At the ωB97M-V/SMD//B3LYP-D4 with 12 explicit outer waters level, aqueous [WO2(C3H3O4)2(OH)]⁻ (octahedral, singlet, ligand bound by 3 carboxyl O, protonated at carboxyl O ×2; ligand, in any protonation state: malonate) shows a summed IAO partial charge of the outer waters of -0.17 e. According to hybrid DFT (HSE06), a Si dangling bond (backed by three Si, a centre of the Pb family) near the interface of Si₀.₇₅Ge₀.₂₅(110)/SiO₂ interface with Si₀.₇₅Ge₀.₂₅ pseudomorphically strained to Si (0.9 Å into the Si0.75Ge0.25 from interface 1, total charge 0, reaction: Si• + H2S → Si-SH + H) (remark: one path at one site in one model; the bonds that change differ from those named; the released atom ends up bonded, not free; not checked against measurements) has an ETS − E(DB⁰) − E(H₂S, gas) of 1.20 eV. At the r2SCAN+rVV10 level, a shorted capacitor of wurtzite Al0.67Sc0.33N (0001) between Mo(110) electrodes (8 cation planes thick, ordered alloy with zigzag chains of the rarer cation, bcc Mo strained to fit the film, single domain, with 1/3 O added for each outermost cation at its top interface, polarized toward the top interface) (remark: not checked against measurements; an interface reacted) shows a zero-field OOP polarization of the mid-film geometry (layered-hexagonal ref.) of 107.6 μC cm⁻², a mid-film electric displacement of 108.4 μC cm⁻² and an out-of-plane strain at the film centre with respect to bulk constrained to the same in-plane lattice of 0.3 %. At the ωB97M-V//ωB97X-D3(BJ) level, the gas-phase ion-pair formation e⁻ + TiCl(NMe2) → TiCl⁻ + NMe2⁺ (rearranged) + e⁻ (remark: not checked against measurements) shows a minimum energy thermochemically required for the reaction at 0 K of 8.09 eV.